First-principles data

| Crystal | Symmetry | Functional | Average DOS within approximately ±0.4 eV of the Fermi level [states/eV per atom] |
|---|---|---|---|
| Ni2B | I4/mcm | SOGGA11 | 0.767 |